Computed values

With ωB97X-D3(BJ), we obtain for the protolytic elimination of HF from HfF4 + CH3CH2OH to form Hf(CH3CH2O)F3 in the gas phase a reacting Hf-F bond length in reactant 1 of 1.90 angstrom, a Hf–F Mayer bond order in the first reactant (reacting bond) of 0.98, a Hirshfeld charge q_Hf in reactant 1 of 1.07 e, an internuclear distance of the reacting H–O bond in the second reactant of 0.96 angstrom and a second-reactant Mayer bond order for the H–O bond that undergoes reaction of 0.98.